Calculations on the reaction Mo(PhEt)* + O* → Mo(cyclo[C(CHCH3)CHCHCHCHCH])* + OH* on Mo(110) (PhEt: ethylbenzene) with harmonic transition-state theory on rev-vdW-DF2 (remark: this method missed its lab check on barriers) yield a log10 of the forward rate constant in s⁻¹ (200 °C, per site at unit coverages) of 1.1, a log10 of the forward rate constant in s⁻¹ (300 °C, per site at unit coverages) of 3.2, a log10 of the forward rate constant in s⁻¹ (400 °C, per site at unit coverages) of 4.6 and a log10 of the backward rate constant in s⁻¹ (300 °C, per site at unit coverages) of 8.5.

With HSE06 hybrid DFT, we obtain for a vacancy of Ga in InGaZnO4 in P2/m (with its cations ordered, net spin 1 μB at charge 0 and 0 μB at charge -1) (remark: one charge is never the lowest (negative U); the same atoms are lower as another defect; the carrier changes its orbital on the way; such barriers missed their lab check, and real ones can be far lower) a classical capture barrier from the configuration-coordinate curves (electron capture at charge 0) of 0.03 eV, a Marcus capture barrier (electron capture at charge 0) of 0.02 eV and a Marcus capture barrier (hole capture at charge -1) of 0.03 eV.

With rev-vdW-DF2, we obtain for a single Cu adatom on graphene under 3% of biaxial tension (remark: the same calculation in r2SCAN+rVV10 missed its lab check on metal adatoms) an adsorption energy from the free atom (negative if bound) of -0.508 eV.

With r2SCAN meta-GGA, we obtain for wurtzite AlN with Sc on 25% of the cation sites (stress-free, one quasi-random Al36Sc12N48 cell) a static permittivity perpendicular to c (at fixed strain) of 9.07 and a static permittivity along c (at fixed strain) of 11.98.

With r2SCAN with HSE06 band edges, we obtain for N_{O} in ferroelectric orthorhombic ZrO2 (at the 4a Wyckoff position with 3 Zr + 1 O neighbours, average distance 2.23 Å) (remark: the host's gap may be too narrow; this method missed its lab check) a transition level above valence band (0/-1) of 2.21 eV and a transition level below conduction band (0/-1) of 3.29 eV.

With r2SCAN meta-GGA, we obtain for an O atom (bonded to 2 In and 2 Zn; 2.75 Å from the defect) at interstitial H (charge -1; as H on metal; nearest metals In at 1.8 Å, Zn at 2.3 Å, Zn at 2.6 Å, Zn at 2.7 Å and In at 3.2 Å) in amorphous In-Zn-O with In:Zn = 1:1 (remark: such values missed their lab check; a learned potential made the glass; usually not the lowest form at this charge) a quadrupole coupling C_Q of ¹⁷O of -1.57 MHz and a field-gradient asymmetry η of 0.61.

Calculations on the initial uptake of tetrakis(dimethylamido)hafnium after the inhibitor acetic acid (100 Pa; a full layer wherever it stays) on bare W(110) vs. methylated amorphous SiO2 standing in for SiOCH, σ(Si-CH3) = 2.8 nm⁻², σ(OH) = 1.4 nm⁻² (precursor pressure of 10 Pa) with transition-state theory on r2SCAN+rVV10 (no better than guessing on published processes) (remark: this method missed its lab check on sticking probabilities; first steps on ideal surfaces, not a film's selectivity; one patch of a glass that a learned potential made; the slab may have a lower form; this approach missed its lab check on selectivity; uptake on SiOCH is rough; uptake on W(110) is rough) yield a log10 of the uptake rate on W(110) over that on SiOCH (150 °C) of -25.8, a log10 of the uptake rate on W(110) over that on SiOCH (250 °C) of -21.1 and a log10 of the uptake rate on W(110) over that on SiOCH (350 °C) of -17.9.

With transition-state theory on r2SCAN+rVV10, we obtain for the reaction WF6 → WF5* + F* at a full inhibitor layer of acetylacetone (enol) (bound by Hacac → C5H7O2* + ½ H2; 3.4 per nm²) on bare TiN(100) slab (1.78 nm² slab cell, gas phase at 10 Pa) (remark: not checked against measurements; each molecule is taken to wait as the bound ion; its electronic state is in doubt; the adsorbed precursor is ionized, so this holds only at about one per cell; with estimated vibrations) a Arrhenius activation energy of the reaction from the adsorbed state (400 °C) of 1.96 eV, a log10 of the prefactor of the reaction from the adsorbed state in s⁻¹ (400 °C) of 10.9, a log10 of the rate constant of the reaction from the adsorbed state in s⁻¹ (400 °C) of -3.8 and a log10 of the forward rate per site in s⁻¹, ignoring the reverse reaction (400 °C) of -6.6.

With LAK on r2SCAN geometries, we obtain for an O atom (bonded to 2 In and 1 Ga at 1.90 to 2.14 Å) in a-In–Ga–Zn–O with cation ratio In:Ga:Zn = 2:1:1 (defect-free quenched configuration #3) (remark: such values missed their lab check; a learned potential made the glass) a quadrupole coupling C_Q of ¹⁷O of 3.98 MHz.

Calculations on Cu substituting for Co at the coincidence interface of Si-terminated CoSi2(111) with Ti(0001) (area per solute 0.86 nm², surface cell ratio 7:12, relative rotation 10.9°, residual Ti strain -2.2% / -2.2%) with RPBE (remark: the same calculation in r2SCAN missed its lab check; an idealized interface, with no sites tried inside the Ti; the partner has distorted; the fracture surfaces are metastable; the interface was relaxed in a higher electronic state; the conductor would break within itself first) yield a Rice-Wang change in the work of separation per solute atom (negative if embrittling) (solute on the CoSi2 fracture surface) of -0.51 eV.

With r2SCAN+rVV10, we obtain for a freestanding (10-10)-oriented film of wurtzite ZnO (P63mc, 6 cation layers thick) (p(2×1) cell, clean slab) (remark: not checked against measurements) a mean bond length of O bound to 3 cations (at the surface) of 1.89 Å, a mean Bader charge of O bound to 3 cations (at the surface) of -1.22 e, a mean bond length of O bound to 4 cations (at the surface) of 1.95 Å and a mean Bader charge of O bound to 4 cations (at the surface) of -1.25 e.

With ωB97M-V//ωB97X-D3(BJ), we obtain for the gas-phase dissociative ionization e⁻ + MgMe(NH2) → Mg(NH2) + CH3⁺ + 2 e⁻ (remark: not checked against measurements) a thermochemical threshold energy at 0 K of 12.60 eV.